Calculated properties

When HfO2 (polar orthorhombic Pca2₁) doped with Gd on 6.25% of the cation sublattice and charge-balanced by vacancies on 1.56% of O sites (uniform switching through the tetragonal structure, (111) film, ε_biax = -3%, one quasirandom Hf30Gd2O63 cell) is calculated with LDA (remark: the same calculation in r2SCAN+rVV10 missed its lab check; real films switch at far lower fields), the forward-switching intrinsic E_c, from the steepest gradient of the energy–polarization path is 7.6 MV/cm and the E_c,int from the path's maximum slope, backward direction is 6.8 MV/cm.
We ran optB88-vdW//rev-vdW-DF2 on CH3C on Ir(100) (slab area 1.19 × 10⁻¹⁴ cm² per cell) and found that its mean energy of formation per adsorbate from CH4(g) and H2(g) at 10.1 per nm² is 1.32 eV.